Calculated properties

We ran r2SCAN+rVV10 on the point defect Te_P (site 3 of 4) in SnAu3P7 (P21/m) (1 in every 28 substituted) and found that its calculated energy gap between occupied and unoccupied states is 0.000 eV.
We ran HSE06 hybrid DFT on Sr2HgPBi (P21/m) and found that its calculated energy gap between occupied and unoccupied states is 0.192 eV.
We ran GGA-PBEsol on the neutral point defect v_P in Ga3InP2Sb2 (P-4m2) (cell size N_atoms = 32) and found that its calculated energy gap between occupied and unoccupied states is 0.000 eV.
When Ag substituting for Zn in ZnSnAsSb (I212121) (1 in 10) is calculated with HSE06 hybrid DFT (remark: doubtful), the calculated energy gap between occupied and unoccupied states is 0.000 eV.
We ran GGA-PBEsol on the neutral point defect v_Si (site 1 of 5) in GeSi4 (I-4m2) (cell size N_atoms = 50) (remark: doubtful: a label or description may not fit the structure that was computed) and found that its calculated energy gap between occupied and unoccupied states is 0.000 eV.
We ran revTPSS on Mn substituting for Ge (site 2 of 3) in CaGeO3 wollastonite (P-1) (1 in 6) and found that its calculated energy gap between occupied and unoccupied states is 0.863 eV.
When the point defect Y_Nb in B-Nb2O5 (1 in every 8 substituted) is calculated with DD-r2SCANH, the calculated energy gap between occupied and unoccupied states is 0.888 eV, the total magnetization of the cell is 2 μ_B and the maximum local spin moment is 0.716 μ_B.
When the point defect Ge_P (site 1 of 6) in Ga3In4P6As (R3m) (1 in every 18 substituted) is calculated with HSE06 hybrid DFT, the calculated energy gap between occupied and unoccupied states is 0.000 eV.
We ran vdW-DF2 on Ga2HgPo4 (I-42m) and found that its calculated energy gap between occupied and unoccupied states is 0.000 eV.
We ran r2SCAN meta-GGA on Re substituting for Mo (site 1 of 3) in WMo3S6Te2 (P3m1) (1 in 9) and found that its calculated energy gap between occupied and unoccupied states is 0.000 eV.
When I substituting for S in Ag2ZnSnS4 (I-42m) (1 in 16) is calculated with GGA-PBEsol, the calculated energy gap between occupied and unoccupied states is 0.000 eV.
We ran HLE16 on a neutral As vacancy (site 3 of 3) in Ga7As6Sb (I-4m2) (28-atom cell) and found that its calculated energy gap between occupied and unoccupied states is 0.000 eV.
When MoKPO5Cl (P4/nmm) is calculated with HISS, the calculated energy gap between occupied and unoccupied states is 3.653 eV.
When a vanadium substitutional on germanium in Ge2As2Te5 (P-3m1) (1 in every 8 substituted) is calculated with r2SCAN+rVV10, the calculated energy gap between occupied and unoccupied states is 0.173 eV.
When the point defect P_O in NbAlO4 (F-43m) (1 in every 16 substituted) is calculated with HSE06 hybrid DFT, the calculated energy gap between occupied and unoccupied states is 2.335 eV and the total magnetization of the cell is 1 μ_B.
We ran GAM on the point defect Al_Hg (site 2 of 2) in ZnHg3Se4 (I-42m) (1 in every 12 substituted) and found that its calculated energy gap between occupied and unoccupied states is 0.000 eV.
We ran HISS on a neutral S-on-Se antisite in Cu2CdSnS3Se (Cm) (32-atom cell) and found that its calculated energy gap between occupied and unoccupied states is 1.441 eV.
We ran GGA-PBEsol on the point defect Cl_Se (site 1 of 2) in RhNaSe2 (R3m) (25% Cl doping) and found that its calculated energy gap between occupied and unoccupied states is 0.000 eV.
We ran r2SCAN0 on the point defect Pb_Y (site 1 of 2) in YLa3O6 (R-3) (1 in every 4 substituted) and found that its calculated energy gap between occupied and unoccupied states is 2.063 eV, its total magnetization of the cell is 1 μ_B and its maximum local spin moment is 0.233 μ_B.
We ran WC on the point defect P_O (site 2 of 3) in Cs3HSe2O8 (C2/m) (3.12% P doping) and found that its calculated energy gap between occupied and unoccupied states is 0.988 eV.
When the point defect Ga_Cd (3-fold site) in Tl2Cd3Sb3 (P-1) (1 in every 12 substituted) is calculated with GGA-PBEsol, the calculated energy gap between occupied and unoccupied states is 0.000 eV.
When the neutral point defect H_i in Cr2MnSe4 (P-1) (cell size N_atoms = 28) is calculated with GGA-PBEsol, the calculated energy gap between occupied and unoccupied states is 0.073 eV.
We ran HSE06 hybrid DFT on the point defect Hf_Re in ReSTe (I-4m2) (1 in every 8 substituted) and found that its calculated energy gap between occupied and unoccupied states is 0.000 eV.
When the point defect Pd_Cu (site 2 of 2) in kesterite SnZnCu2S4 (1 in every 8 substituted) is calculated with DFT-LDA, the calculated energy gap between occupied and unoccupied states is 0.000 eV.
We ran HSE06+D3(BJ) on a neutral Bi vacancy in BiSBr (P21/m) (24-atom cell) and found that its calculated energy gap between occupied and unoccupied states is 0.887 eV, its total magnetization of the cell is 1 μ_B and its maximum local spin moment is 0.286 μ_B.
We ran DD-RSH-CAM on a neutral O vacancy in Ba2LaFeO6 (Fm-3m) (30-atom cell) (remark: not the ground state) and found that its calculated energy gap between occupied and unoccupied states is 0.000 eV, its total magnetization of the cell is 11 μ_B and its maximum local spin moment is 3.824 μ_B.
When N substituting for O (4-fold site) in Ca2PtO4 (Cmmm) (1 in 16) is calculated with SOGGA, the calculated energy gap between occupied and unoccupied states is 0.379 eV.
When the neutral point defect In_As in In4AsSb3 (I-42m) (cell size N_atoms = 32) is calculated with GGA-PBEsol, the calculated energy gap between occupied and unoccupied states is 0.000 eV.
We ran HSE06 hybrid DFT on the neutral point defect v_Sn (site 2 of 4) in SnGeSe2 (Cm) (cell size N_atoms = 48) and found that its calculated energy gap between occupied and unoccupied states is 0.000 eV.
When the point defect As_Se (next to 6 Pb) in Sn2Pb3S3Se2 (Cm) (1 in every 6 substituted) is calculated with WC, the calculated energy gap between occupied and unoccupied states is 0.000 eV.
We ran HSE06 hybrid DFT on the point defect Ni_Ge in ZnCu2GeTe4 (I-42m) (1 in every 4 substituted) and found that its calculated energy gap between occupied and unoccupied states is 0.000 eV.
When a neutral Ba vacancy (3-fold site) in Ba2GeNAs (P21/m) (40-atom cell) is calculated with GGA-PBEsol, the calculated energy gap between occupied and unoccupied states is 0.000 eV.